Computed values

r2SCAN molecular dynamics gives the recoil ejection of AlCl from the surface of pristine Al(100) after an uptake of 3.1 Cl atoms nm⁻² (kick along the outward normal to the group fragment of 1 Al and 1 Cl as a whole, which has 1 Al-Al and 2 Al-Cl bonds to the surface and whose Al lies 1.87 Å below the highest atom, 1.27 nm² cell at 0 K, one trajectory after a recoil of 5.009 eV) a magnetic moment within the fragment of 1 Al and 1 Cl's atomic spheres (at 14.4 fs) of 0.00 μB, a magnetic moment within the fragment of 1 Al and 1 Cl's atomic spheres (at 28.84 fs) of 0.00 μB, a magnetic moment within the fragment of 1 Al and 1 Cl's atomic spheres (at 48.31 fs) of 0.00 μB, a magnetic moment within the fragment of 1 Al and 1 Cl's atomic spheres (at 69.93 fs) of 0.00 μB, a magnetic moment within the fragment of 1 Al and 1 Cl's atomic spheres (at 108.89 fs) of 0.00 μB and a magnetic moment within the fragment of 1 Al and 1 Cl's atomic spheres (at 175.11 fs) of 0.00 μB.